compound  system  functional  remark  result
clean W(110)  reaction Et2S → C2H5S* + C2H5* (Et2S = diethyl sulfide), 1.13 nm² surface unit cell, gas-phase pressure of 10 Pa  transition-state theory on optB88-vdW//r2SCAN+rVV10  r2SCAN+rVV10 missed its lab check on sticking probabilities; with estimated vibrations  log10 of the forward rate constant from the adsorbed state (s⁻¹) at 250 °C 5.2
amorphous SiO2 surface with an OH density of 4.1 nm⁻²  reaction [CH3O3S]* + HfCp(NMe2)3 → NMe2* + [CH3O3S]Hf(C5H5)(NMe2)2 (HfCp(NMe2)3 = (cyclopentadienyl)tris(dimethylamido)hafnium) at a full inhibitor layer of methanesulfonic acid (bound by MeSO3H + OH* → CH3SO3* + H2O; 3.4 per nm²), less one molecule per cell,, 1.45 nm² surface unit cell, gas-phase pressure of 10 Pa  transition-state theory on optB88-vdW//r2SCAN+rVV10  not checked against measurements; one patch of a glass that a learned potential made; the slab has a lower form; with estimated vibrations  log10 of the forward rate constant from the adsorbed state (s⁻¹) at 250 °C 0.8
bare Ru(0001)  reaction [C3H7O]* + HfCp(NMe2)3 → NMe2* + [C3H7O]Hf(C5H5)(NMe2)2 (HfCp(NMe2)3 = (cyclopentadienyl)tris(dimethylamido)hafnium) at a full inhibitor layer of isopropanol (bound by iPrOH → C3H7O* + ½ H2; 3.8 per nm²), 1.57 nm² cell, gas at 10 Pa  transition-state theory on rev-vdW-DF2//r2SCAN+rVV10  not checked against measurements; an unconfirmed saddle; with estimated vibrations  log10 of the forward rate constant from the adsorbed state (s⁻¹) at 250 °C -7.6
amorphous Si3N4 surface with 4.3 NH2 nm⁻² and 4.3 NH nm⁻²  reaction [C7H5O2]* + Ru(tmm)(CO)3 → [C7H5O2]Ru(tmm)(CO)2* + CO (Ru(tmm)(CO)3 = tricarbonyl(trimethylenemethane)ruthenium) at a full inhibitor layer of benzoic acid (bound by PhCOOH + NH2* → C7H5O2* + NH3; 4.3 per nm²), 1.16 nm² surface unit cell, gas-phase pressure of 10 Pa  transition-state theory on HSE06-D3(BJ)//r2SCAN+rVV10  not checked against measurements; from a constrained structure, not a true saddle; its edge-sharing tetrahedra may be unusually reactive; one patch of a glass that a learned potential made; the slab has a lower form; with estimated vibrations  log10 of the forward rate constant from the adsorbed state (s⁻¹) at 250 °C -41.3
amorphous Al2O3 surface with an OH density of 7.2 nm⁻²  reaction Mo(CO)6 → Mo(CO)5* + CO at a full inhibitor layer of ethanol (bound by EtOH + OH* → C2H5O* + H2O; 5.4 per nm²), less one molecule per cell,, 1.11 nm² surface unit cell, gas-phase pressure of 10 Pa  transition-state theory on rev-vdW-DF2//r2SCAN+rVV10  not checked against measurements; an unconfirmed saddle; one patch of a glass that a learned potential made; the slab has a lower form; with estimated vibrations  log10 of the forward rate constant from the adsorbed state (s⁻¹) at 250 °C -18.3
monoclinic ZrO2(-111), hydroxylated (4.5 bridging OH per nm²)  reaction O-[C5H13O2Si]* + MoO2Cl2 → O-MoO2Cl* + [C5H13O2Si]Cl* at a full inhibitor layer of trimethoxy(propyl)silane (bound by Si(nPr)(OMe)3 + H* → SiC5H13O2* + CH4O; 2.3 per nm²), less one molecule per cell,, 1.33 nm² surface unit cell, gas-phase pressure of 10 Pa  transition-state theory on HSE06-D3(BJ)//r2SCAN+rVV10  not checked against measurements; with estimated vibrations  log10 of the forward rate constant from the adsorbed state (s⁻¹) at 400 °C -4.2
amorphous HfO2 surface with an OH density of 6.7 nm⁻²  reaction O-H* + Hf(NMe2)4 → O-Hf(NMe2)3* + HNMe2 (Hf(NMe2)4 = tetrakis(dimethylamido)hafnium) at a full inhibitor layer of 3-hexyne (bound by hexyne + H* → C6H11*; 2.5 per nm²), 1.19 nm² surface unit cell, gas-phase pressure of 10 Pa  transition-state theory on HSE06-D3(BJ)//r2SCAN+rVV10  not checked against measurements; a surface atom is drawn up, over an unknown barrier; an unconfirmed saddle; one patch of a glass that a learned potential made; the top may be a constrained point on the way into the layer; with estimated vibrations  log10 of the forward rate constant from the adsorbed state (s⁻¹) at 250 °C -6.8
Cu native-oxide surrogate, Cu2O(100) with 5.6 bridging OH per square nanometer  reaction Mo(NtBu)2(NMe2)2 → Mo(NtBu)2(NMe2)* + NMe2* (with further changes of bonds; Mo(NtBu)2(NMe2)2 = bis(tert-butylimido)bis(dimethylamido)molybdenum), 1.43 nm² surface unit cell, gas-phase pressure of 10 Pa  transition-state theory on HSE06-D3(BJ)//r2SCAN+rVV10  r2SCAN+rVV10 missed its lab check on sticking probabilities; a lower path may exist; with estimated vibrations  log10 of the forward rate constant from the adsorbed state (s⁻¹) at 250 °C 1.4